First-principles data

According to PBE+D3(BJ), 1T-tin diselenide has a density of 6.003 g/cm3, a mean NN distance of 2.733 Å, a unit cell dimension a of 3.846 Å, a unit cell dimension c of 5.974 Å and an average distance from the Se site to its 3 nearest neighbors of 2.733 Å. In experiments on it, the density is 6.01 g/cm³ (trigonal) and a = 3.811 Å (CdI2 type (C6)).